{"compound": "O in an interstitial site at the coincidence boundary between WSi2(110) (tetragonal) and SiC(111) (3C polytype, Si-terminated)", "system": "minimum-energy interstitial site, 1 solute atom/0.71 nm², supercell matching 4:9 surface cells, rotation θ = 0.2°, ε(SiC) = -1.7%, -2.5%", "method": "r²SCAN", "remark": "not checked against measurements; an idealized interface, with no sites tried inside the SiC", "segregation energy relative to an interstitial site in bulk WSi2 (negative = favourable) [eV]": -4.81}
{"compound": "interstitial H at the (112)[1-10] symmetric tilt grain boundary in C11b WSi2", "system": "one solute atom per 0.82 nm²", "method": "GGA-PBEsol", "remark": "not checked against measurements", "E_seg,min (bulk interstitial reference in WSi2, negative = bound) [eV]": -1.10}